Computed values

* Ruddlesden–Popper O10Sr4Ti3: r²SCANh enthalpy of formation -3.44 eV/atom
* monoclinic Ag2CdS3SeSn (Cm, monoclinic): r²SCAN+rVV10 net magnetization 0.00 μ_B/atom
* rhombohedral F6SnZn (R-3, rhombohedral): r²SCAN+rVV10 crystal density 4.89 g/cc, formation energy with respect to competing phases -73 meV atom⁻¹, cohesive energy of the solid 4.03 eV/atom
* monoclinic BHO4Zn2 (P21, monoclinic): r²SCAN+rVV10 crystal density 3.86 g/cc, formation energy with respect to competing phases 26 meV atom⁻¹, cohesive energy of the solid 4.78 eV/atom
* monoclinic Cu7Sb (P21/m, monoclinic): r2SCAN meta-GGA bulk modulus K 130 GPa
* monoclinic Au2CdSn (Pm, monoclinic): r2SCAN meta-GGA enthalpy of formation -0.14 eV/atom
* tetragonal AsLa5Se4 (I4/mmm, tetragonal): r²SCAN+rVV10 enthalpy of formation -2.21 eV/atom
* Sc8C3N (R-3m): r²SCAN+rVV10 enthalpy of formation -0.82 eV/atom
* cubic SbTa3 (Pm-3n, cubic): r²SCAN+rVV10 bulk modulus K 204 GPa
* tetragonal ordered Mg0.2Hg0.8Te (I-4m2, tetragonal), Na-for-Hg substitution (Na_Hg): a hydrogen-like model (on r²SCAN's band mass) (remark: a hydrogen-like estimate) deepest defect level measured from the nearest band edge 0.01 eV, dopant acceptor ionisation energy from the valence-band edge 0.01 eV
* rhombohedral BiTe3Tm (R3m, rhombohedral): HSE06+D3 (remark: 4f moments left out) net magnetization 0.00 μ_B/atom
* orthorhombic AlRh5Ti2 (Pbam, orthorhombic): GGA-PBEsol volume per atom 13.7 Å³/atom